Simulation summary

- orthorhombic AgInGeS3 (Cmcm, no. 63): r²SCAN with spin–orbit coupling valence-band spin splitting 0.00 meV, valence-band spin-splitting coefficient α 0.00 eV Å, CB spin splitting 0.00 meV, conduction band spin splitting parameter α_c 0.00 eV Å
- trigonal K3LiCr2O8 (P-3m1, no. 164): r2SCAN minimum chromium–oxygen bond distance d_min 1.62 angstrom, minimum lithium–oxygen bond distance d_min 2.20 angstrom, minimum potassium–oxygen bond distance d_min 2.60 angstrom
- tetragonal Tl2Ra2Cu2HgO8 (I4mm, no. 107): r2SCAN electron density-of-states effective mass 1.8 m_e, effective density of states in the conduction band at 300 K 6.2e+19 per cm³, CB1–CB2 separation within the CBM spin channel 0.16 eV, m_h* 2.6 m_e, hole density-of-states effective mass 3.7 m_e, effective valence band density of states (300 K) 1.8e+20 per cm³
- tetragonal MnTiGeO6 (P4_2nm, no. 102): r²SCAN+U m_e* in the ab plane 0.55 m_e, electron effective mass along c 1.6 m_e
- orthorhombic Y11In9Ga4 (Cmmm, no. 65): r2SCAN formation energy per atom -0.65 eV/atom
- tetragonal TaMoN (P4/nmm, no. 129): r2SCAN elastic constant C11 604 GPa, elastic constant C12 217 GPa, elastic constant C13 184 GPa, elastic constant C33 543 GPa, elastic constant C44 149 GPa, elastic constant C66 247 GPa
- cubic Ba3Ir4In4 (I-43m, no. 217): r2SCAN small-sphere absorption in water over the 400–700 nm range 19 μm²/μm³, small-sphere absorption in water over the 700–1350 nm range 7.7 μm²/μm³
- orthorhombic Sc2Ni2Al (Immm, no. 71): r2SCAN smallest nickel–nickel separation d_min 2.38 angstrom, minimum nickel–aluminum bond distance d_min 2.47 angstrom, minimum scandium–nickel bond distance d_min 2.64 angstrom